Relaxed structures from a DFT study of interstitial Na at the Te core of the 30° Shockley partial in ZnTe (F-43m)

They can include metastable forms and reference structures, such as a clean host or a free molecule. Learned potentials proposed many of the starting structures, and made any amorphous part.

The defect in the dipole's cell (NaTe288Zn288, charge +1), relaxed in r2SCAN:
577
Lattice="23.1802 -21.2111 1.0321 21.8721 21.2111 -1.1864 0 0 17.2967" pbc="T T T"
Te 11.873 10.113 -0.57
Zn 14.382 10.987 -0.454
Zn 29.39 11.074 -0.524
Te 29.392 13.697 -0.485
Te 16.927 6.584 -0.391
Zn 26.928 7.531 -0.409
Te 19.41 10.126 -0.381
Te 26.908 10.164 -0.429
Zn 21.907 11.019 -0.376
Te 14.412 13.655 -0.445
Te 21.922 13.666 -0.352
Zn 16.926 14.53 -0.367
Zn 24.42 14.568 -0.383
Zn 24.52 3.984 -0.262
Te 24.453 6.623 -0.347
Zn 19.423 7.474 -0.35
Te 24.462 17.211 -0.31
Zn 19.504 18.087 -0.265
Te 22.053 3.081 -0.238
Zn 22.263 0.443 -0.053
Zn 29.674 0.509 -0.067
Te 19.807 -0.457 -0.02
Te 27.245 -0.45 -0.049
Zn 14.733 0.335 0.031
Te 24.944 -3.973 0.127
Zn 19.921 -3.102 0.128
Te 17.452 -3.998 0.206
Zn 27.435 -3.101 0.154
Te 32.581 -3.914 0.28
Te 15.027 -7.547 0.391
Zn 32.562 -6.609 0.373
Zn 12.484 -3.092 0.396
Zn 10.016 -6.625 0.598
Zn 35.121 -3.142 0.649
Te 10.002 -4.016 0.66
Te 40.164 -4.023 0.741
Zn 5.092 -3.088 0.814
Te 35.36 -0.452 0.944
Te 42.817 -0.465 0.899
Te 5.19 -0.438 0.925
Zn 40.358 0.447 0.955
Zn 2.739 0.46 1.02
Te 40.548 3.09 1.176
Zn 5.504 3.983 1.254
Zn 35.689 4.098 1.331
Te 35.675 6.707 1.407
Zn 33.17 0.734 1.544
Te 10.683 2.971 1.524
Zn 8.095 7.475 1.451
Te 33.18 3.291 1.599
Zn 30.654 7.591 1.612
Te 30.651 10.209 1.623
Zn 13.162 3.905 1.698
Te 13.149 6.574 1.662
Te 28.193 6.655 1.749
Te 15.648 10.119 1.719
Zn 25.655 11.046 1.741
Zn 28.155 14.588 1.69
Zn 28.228 4.025 1.825
Te 20.7 6.608 1.822
Zn 15.651 7.457 1.754
Zn 23.187 7.502 1.812
Te 23.165 10.145 1.785
Zn 18.152 11.001 1.776
Te 18.175 13.657 1.796
Te 25.662 13.685 1.768
Zn 20.68 14.547 1.814
Te 18.287 3.07 1.877
Te 25.784 3.091 1.91
Zn 20.769 3.961 1.905
Te 20.732 17.197 1.888
Zn 23.239 18.106 1.865
Zn 11.17 0.299 1.979
Te 23.524 -0.451 2.123
Te 30.97 -0.437 2.123
Zn 18.515 0.431 2.111
Zn 25.982 0.455 2.096
Te 16.069 -0.477 2.187
Te 26.149 -18.102 2.272
Zn 21.18 -17.212 2.305
Te 21.19 -3.982 2.296
Te 28.735 -3.964 2.341
Zn 23.67 -3.097 2.277
Te 21.247 -14.568 2.387
Te 28.746 -14.57 2.388
Zn 23.751 -13.678 2.364
Te 23.773 -11.027 2.395
Zn 26.275 -10.15 2.408
Zn 18.789 -10.149 2.44
Te 18.764 -7.513 2.427
Te 26.27 -7.494 2.381
Zn 21.249 -6.626 2.374
Zn 28.772 -6.631 2.428
Zn 16.178 -3.115 2.361
Zn 31.242 -3.115 2.39
Zn 16.311 -13.66 2.481
Te 31.296 -11.062 2.491
Te 16.298 -11.037 2.526
Te 13.727 -4.038 2.524
Zn 33.803 -10.19 2.604
Te 33.822 -7.508 2.558
Zn 13.763 -6.656 2.552
Zn 11.28 -10.14 2.685
Te 11.268 -7.52 2.733
Zn 36.342 -6.674 2.743
Te 36.394 -4.001 2.813
Zn 8.807 -3.093 2.86
Zn 38.931 -3.134 2.908
Te 6.307 -3.99 2.955
Te 8.856 -0.461 3.086
Te 39.091 -0.47 3.102
Zn 6.432 0.497 3.079
Zn 36.664 0.504 3.128
Zn 44.07 0.451 3.073
Te 1.48 -0.448 3.169
Te 6.762 3.123 3.424
Zn 39.354 4.008 3.355
Te 36.847 3.123 3.465
Zn 9.342 3.946 3.565
Te 9.342 6.609 3.638
Zn 34.427 7.581 3.591
Zn 31.885 4.134 3.78
Te 31.923 6.737 3.758
Zn 11.864 7.449 3.796
Te 11.878 10.127 3.755
Zn 29.392 11.076 3.799
Te 29.393 13.702 3.838
Te 14.507 3.055 3.924
Te 16.933 6.597 3.935
Zn 26.928 7.532 3.915
Te 19.413 10.131 3.943
Te 26.909 10.166 3.895
Zn 14.387 10.994 3.87
Zn 21.91 11.022 3.949
Te 14.415 13.661 3.88
Zn 24.422 14.57 3.94
Te 29.49 3.127 3.993
Zn 16.998 3.945 4.016
Te 24.453 6.623 3.977
Zn 19.43 7.481 3.975
Te 21.924 13.67 3.971
Zn 16.929 14.532 3.958
Te 24.463 17.215 4.013
Te 22.049 3.081 4.085
Zn 24.517 3.983 4.061
Zn 19.505 18.089 4.06
Te 12.372 -0.504 4.301
Te 19.792 -0.458 4.283
Te 27.247 -0.45 4.281
Zn 14.796 0.436 4.313
Zn 22.252 0.442 4.263
Zn 29.676 0.509 4.261
Zn 24.91 -17.21 4.435
Zn 19.92 -3.102 4.448
Te 22.397 -18.111 4.456
Te 24.989 -14.56 4.522
Zn 27.501 -13.682 4.545
Te 22.508 -7.502 4.539
Zn 25.002 -6.627 4.536
Te 17.452 -4.002 4.516
Te 24.946 -3.974 4.455
Zn 27.437 -3.101 4.48
Te 17.523 -14.569 4.628
Zn 20.022 -13.676 4.561
Te 20.03 -11.034 4.596
Te 27.532 -11.023 4.574
Zn 30.044 -10.162 4.639
Zn 22.526 -10.15 4.56
Te 30.055 -7.489 4.606
Zn 17.503 -6.638 4.59
Te 32.582 -3.912 4.602
Zn 15.043 -10.159 4.696
Te 15.023 -7.536 4.697
Zn 32.562 -6.606 4.693
Zn 12.473 -3.114 4.675
Te 12.539 -11.012 4.826
Zn 10.023 -6.643 4.919
Te 10.009 -4.02 4.999
Zn 35.122 -3.141 4.972
Te 40.166 -4.02 5.067
Zn 5.091 -3.084 5.131
Te 42.82 -0.464 5.226
Te 5.183 -0.428 5.24
Te 35.361 -0.452 5.267
Zn 10.107 0.389 5.336
Zn 40.36 0.447 5.281
Zn 2.725 0.465 5.34
Te 40.549 3.09 5.502
Zn 5.49 3.997 5.575
Zn 35.691 4.099 5.655
Te 35.677 6.707 5.73
Te 10.567 3.021 5.753
Zn 8.082 7.498 5.783
Zn 33.173 0.735 5.867
Te 33.181 3.292 5.922
Zn 30.653 7.59 5.936
Te 30.65 10.209 5.947
Zn 13.126 3.841 6.017
Te 13.123 6.532 5.984
Te 15.64 10.104 6.043
Zn 28.15 14.581 6.016
Zn 28.226 4.024 6.148
Te 20.701 6.607 6.146
Te 28.192 6.654 6.073
Zn 15.629 7.437 6.076
Zn 23.188 7.5 6.137
Te 23.164 10.143 6.109
Zn 18.146 10.993 6.1
Zn 25.654 11.043 6.065
Te 18.173 13.651 6.12
Te 25.658 13.682 6.092
Zn 20.679 14.545 6.139
Te 18.288 3.068 6.208
Te 25.782 3.089 6.233
Zn 20.772 3.961 6.232
Te 20.733 17.196 6.212
Zn 23.241 18.106 6.192
Te 23.509 -0.451 6.446
Te 30.974 -0.438 6.449
Zn 18.534 0.43 6.426
Zn 25.97 0.452 6.421
Te 16.086 -0.491 6.458
Te 26.142 -18.098 6.593
Zn 21.181 -17.212 6.63
Te 21.184 -3.98 6.62
Zn 23.666 -3.097 6.601
Te 21.249 -14.569 6.713
Te 28.74 -14.56 6.713
Zn 23.753 -13.678 6.69
Te 23.775 -11.029 6.72
Zn 26.278 -10.152 6.734
Te 26.272 -7.496 6.707
Zn 21.247 -6.625 6.698
Te 28.737 -3.965 6.666
Zn 16.172 -3.141 6.667
Zn 31.244 -3.116 6.715
Zn 16.311 -13.655 6.804
Te 16.296 -11.03 6.845
Te 31.291 -11.045 6.819
Zn 18.788 -10.143 6.765
Te 18.759 -7.506 6.753
Zn 28.774 -6.632 6.753
Te 13.714 -4.035 6.832
Zn 33.8 -10.177 6.923
Te 33.821 -7.499 6.881
Zn 13.766 -6.653 6.859
Zn 11.28 -10.143 7.007
Te 11.272 -7.523 7.057
Zn 36.343 -6.67 7.067
Te 36.393 -3.998 7.138
Zn 8.796 -3.13 7.199
Zn 38.93 -3.132 7.232
Te 6.294 -3.996 7.279
Te 8.784 -0.482 7.408
Te 39.089 -0.469 7.426
Zn 6.363 0.475 7.436
Zn 44.076 0.451 7.4
Te 1.488 -0.448 7.499
Zn 36.662 0.505 7.452
Zn 39.354 4.01 7.679
Te 6.72 3.108 7.752
Te 36.847 3.125 7.79
Zn 9.273 3.937 7.853
Zn 34.427 7.579 7.913
Te 9.328 6.6 7.96
Zn 31.885 4.133 8.103
Te 31.923 6.736 8.081
Zn 11.844 7.462 8.095
Te 11.872 10.134 8.073
Zn 29.389 11.07 8.124
Zn 26.926 7.529 8.239
Te 26.907 10.163 8.22
Zn 14.386 10.993 8.192
Te 14.414 13.66 8.203
Te 29.388 13.695 8.162
Te 14.476 3.002 8.251
Te 29.489 3.126 8.316
Zn 16.976 3.924 8.34
Te 16.921 6.579 8.255
Te 24.451 6.621 8.302
Zn 19.422 7.47 8.298
Te 19.408 10.122 8.267
Zn 21.906 11.017 8.273
Te 21.922 13.665 8.296
Zn 16.928 14.531 8.281
Zn 24.42 14.566 8.267
Te 24.462 17.21 8.34
Te 12.357 -0.632 8.409
Te 22.05 3.078 8.409
Zn 24.519 3.981 8.386
Zn 19.503 18.088 8.383
Te 19.769 -0.458 8.616
Te 27.246 -0.452 8.601
Zn 14.783 0.317 8.568
Zn 22.236 0.438 8.59
Zn 29.675 0.508 8.583
Te 22.398 -18.112 8.783
Zn 24.911 -17.209 8.765
Te 24.989 -14.56 8.849
Te 17.435 -3.986 8.845
Te 24.945 -3.976 8.777
Zn 19.91 -3.102 8.77
Zn 27.436 -3.104 8.804
Zn 20.022 -13.676 8.885
Zn 27.5 -13.682 8.878
Te 20.029 -11.034 8.919
Te 27.532 -11.023 8.903
Zn 22.526 -10.15 8.884
Te 22.507 -7.503 8.862
Te 30.055 -7.486 8.934
Zn 17.496 -6.626 8.917
Zn 25.002 -6.628 8.861
Te 32.583 -3.913 8.929
Te 17.522 -14.567 8.951
Zn 15.042 -10.156 9.017
Zn 30.043 -10.156 8.972
Te 15.018 -7.532 9.014
Zn 32.563 -6.607 9.022
Te 12.54 -11.014 9.149
Zn 12.489 -3.139 9.054
Zn 10.016 -6.656 9.244
Te 10.012 -4.035 9.327
Zn 35.122 -3.14 9.298
Te 40.164 -4.021 9.39
Zn 5.091 -3.094 9.47
Te 42.816 -0.464 9.548
Zn 10.152 0.35 9.534
Te 35.361 -0.451 9.591
Te 5.177 -0.441 9.605
Zn 40.357 0.449 9.604
Zn 2.723 0.463 9.683
Te 40.549 3.091 9.826
Zn 5.488 3.99 9.929
Zn 35.689 4.099 9.979
Te 10.57 3.051 10.053
Te 35.675 6.708 10.054
Zn 8.082 7.49 10.121
Zn 33.171 0.734 10.191
Te 33.18 3.292 10.246
Zn 13.146 4.001 10.302
Te 13.126 6.618 10.306
Zn 30.652 7.587 10.26
Te 30.649 10.204 10.271
Zn 28.156 14.586 10.344
Te 28.191 6.651 10.396
Zn 15.662 7.455 10.404
Te 15.645 10.116 10.367
Te 23.163 10.142 10.433
Zn 18.151 10.998 10.425
Zn 25.653 11.044 10.39
Te 18.173 13.653 10.444
Te 25.662 13.683 10.417
Te 18.286 3.063 10.523
Zn 28.226 4.022 10.473
Te 20.696 6.604 10.47
Zn 23.185 7.499 10.46
Zn 20.678 14.544 10.463
Te 20.729 17.195 10.536
Zn 23.235 18.103 10.516
Te 25.783 3.088 10.557
Zn 20.773 3.958 10.554
Zn 25.972 0.451 10.741
Te 16.016 -0.465 10.846
Te 23.512 -0.454 10.763
Te 30.972 -0.438 10.772
Zn 18.486 0.422 10.756
Te 26.14 -18.1 10.925
Te 21.181 -3.98 10.94
Zn 23.663 -3.099 10.922
Na 12.857 0.999 10.851
Zn 21.181 -17.211 10.957
Te 21.249 -14.568 11.038
Te 28.741 -14.567 11.045
Zn 23.753 -13.679 11.018
Te 23.775 -11.029 11.046
Te 26.271 -7.497 11.033
Zn 21.244 -6.625 11.02
Te 28.736 -3.967 10.992
Zn 16.166 -3.115 11.008
Zn 31.243 -3.116 11.04
Zn 16.309 -13.654 11.126
Te 31.293 -11.053 11.147
Zn 26.278 -10.153 11.063
Zn 18.785 -10.144 11.086
Te 18.756 -7.507 11.072
Zn 28.774 -6.635 11.084
Te 16.293 -11.03 11.167
Te 33.821 -7.506 11.208
Zn 13.768 -6.676 11.191
Te 13.727 -4.061 11.18
Zn 11.28 -10.152 11.331
Zn 33.801 -10.187 11.256
Te 11.27 -7.534 11.38
Zn 36.342 -6.673 11.392
Te 36.393 -4 11.462
Zn 8.819 -3.099 11.526
Te 6.315 -3.991 11.607
Zn 38.93 -3.133 11.557
Te 8.921 -0.459 11.714
Zn 44.064 0.452 11.725
Te 1.471 -0.452 11.825
Te 39.09 -0.47 11.75
Zn 6.471 0.443 11.763
Zn 36.663 0.505 11.777
Zn 39.352 4.011 12.003
Te 6.747 3.092 12.08
Te 36.846 3.124 12.114
Zn 9.304 3.912 12.242
Zn 34.426 7.579 12.239
Te 9.339 6.584 12.289
Zn 31.884 4.133 12.428
Te 31.922 6.735 12.406
Te 11.874 10.125 12.407
Zn 29.387 11.065 12.448
Zn 11.848 7.449 12.477
Te 26.904 10.16 12.543
Zn 14.385 10.991 12.523
Te 14.413 13.658 12.529
Te 29.385 13.688 12.49
Te 14.493 3.044 12.586
Te 29.488 3.126 12.641
Te 16.924 6.583 12.586
Te 24.45 6.619 12.624
Zn 19.425 7.473 12.625
Zn 26.925 7.527 12.563
Te 19.408 10.124 12.591
Zn 21.906 11.017 12.597
Te 21.92 13.664 12.62
Zn 16.927 14.53 12.607
Zn 24.418 14.564 12.59
Te 22.048 3.078 12.732
Zn 17.012 3.93 12.663
Zn 24.517 3.98 12.709
Te 24.459 17.207 12.661
Zn 19.503 18.087 12.709
Te 19.779 -0.459 12.924
Te 27.244 -0.451 12.924
Zn 22.242 0.438 12.904
Zn 29.673 0.508 12.907
Te 22.398 -18.112 13.109
Zn 24.914 -17.212 13.099
Te 24.942 -3.974 13.1
Zn 19.913 -3.103 13.095
Zn 27.434 -3.102 13.127
Zn 14.826 0.364 13.136
Te 24.991 -14.562 13.176
Zn 20.02 -13.674 13.209
Zn 27.505 -13.688 13.213
Te 20.026 -11.032 13.242
Te 27.534 -11.029 13.23
Zn 22.523 -10.149 13.208
Te 22.504 -7.501 13.185
Zn 17.496 -6.633 13.238
Zn 24.998 -6.626 13.184
Te 17.442 -3.994 13.166
Te 12.448 -0.667 13.209
Te 17.52 -14.566 13.275
Zn 15.042 -10.163 13.344
Zn 30.048 -10.173 13.307
Te 15.019 -7.541 13.348
Te 30.056 -7.497 13.261
Zn 32.562 -6.611 13.347
Te 32.582 -3.916 13.253
Zn 12.502 -3.234 13.396
Te 12.537 -11.015 13.476
Zn 10.014 -6.666 13.567
Te 10.009 -4.055 13.649
Zn 35.121 -3.142 13.622
Te 40.164 -4.022 13.715
Zn 5.089 -3.097 13.79
Te 35.36 -0.452 13.915
Te 42.815 -0.466 13.876
Te 5.18 -0.45 13.893
Zn 40.356 0.448 13.93
Zn 10.174 0.329 14.038
Zn 2.733 0.461 13.989
Te 40.547 3.09 14.149
Zn 5.517 3.972 14.261
Zn 35.689 4.099 14.304
Te 10.588 2.987 14.394
Te 35.675 6.708 14.379
Zn 33.171 0.734 14.514
Zn 8.105 7.446 14.47
Te 33.179 3.291 14.571
Te 13.124 6.529 14.641
Zn 30.652 7.588 14.585
Te 30.648 10.204 14.596
Zn 13.128 3.836 14.706
Te 28.191 6.652 14.721
Zn 15.628 7.435 14.735
Te 15.64 10.101 14.692
Zn 25.651 11.039 14.714
Te 25.654 13.676 14.741
Zn 28.145 14.578 14.669
Zn 28.226 4.023 14.797
Te 20.701 6.607 14.795
Zn 23.188 7.499 14.785
Te 23.162 10.141 14.757
Zn 18.145 10.991 14.75
Te 18.172 13.649 14.769
Zn 20.677 14.543 14.788
Zn 23.24 18.104 14.839
Te 18.294 3.066 14.858
Te 25.782 3.089 14.882
Zn 20.774 3.963 14.88
Te 20.732 17.194 14.86
Te 23.509 -0.45 15.087
Te 30.972 -0.438 15.095
Zn 18.569 0.429 15.095
Zn 25.97 0.452 15.064
Te 26.155 -18.104 15.249
Zn 23.663 -3.096 15.247
Te 16.14 -0.492 15.225
Zn 21.179 -17.212 15.28
Zn 23.751 -13.678 15.34
Zn 21.243 -6.624 15.344
Te 21.182 -3.979 15.265
Te 28.735 -3.965 15.314
Zn 16.18 -3.139 15.334
Te 21.247 -14.568 15.36
Te 28.751 -14.581 15.372
Te 23.772 -11.028 15.368
Zn 26.275 -10.151 15.384
Zn 18.784 -10.143 15.411
Te 18.756 -7.506 15.398
Te 26.27 -7.495 15.354
Zn 28.772 -6.632 15.403
Zn 31.242 -3.117 15.363
Zn 16.309 -13.655 15.452
Te 31.299 -11.082 15.479
Te 16.293 -11.031 15.496
Te 33.82 -7.508 15.532
Zn 13.774 -6.691 15.535
Te 13.747 -4.087 15.539
Zn 33.798 -10.189 15.584
Zn 11.277 -10.145 15.659
Te 11.268 -7.528 15.712
Zn 36.34 -6.674 15.717
Te 36.392 -4.001 15.786
Zn 8.776 -3.062 15.809
Te 6.295 -4.009 15.928
Zn 38.929 -3.134 15.881
Zn 6.489 0.394 16.047
Zn 44.076 0.45 16.047
Te 1.487 -0.451 16.144
Te 8.89 -0.498 16.117
Te 39.088 -0.47 16.075
Zn 36.661 0.504 16.102
Zn 39.352 4.009 16.327
Te 6.759 3.057 16.413
Te 36.845 3.124 16.438
Zn 9.344 3.788 16.592
Te 9.358 6.508 16.635
Zn 34.426 7.58 16.564
Te 31.922 6.735 16.731
Zn 31.885 4.133 16.753
Zn 11.853 7.432 16.777
Te 14.49 3.003 16.903
Te 29.488 3.126 16.965
Zn 16.966 3.926 16.985
Te 12.344 -0.569 17.179
Te 22.4 -18.112 17.43
Zn 24.915 -17.213 17.413
Te 24.989 -14.562 17.496
Zn 20.02 -13.676 17.532
Zn 27.502 -13.685 17.525
Te 27.532 -11.026 17.549
Zn 22.523 -10.149 17.531
Te 22.506 -7.501 17.508
Zn 24.999 -6.625 17.507
Te 17.521 -14.568 17.599
Te 20.027 -11.034 17.565
Zn 30.045 -10.164 17.617
Te 30.055 -7.491 17.58
Zn 17.502 -6.634 17.57
Zn 15.044 -10.167 17.676
Te 12.538 -11.014 17.801
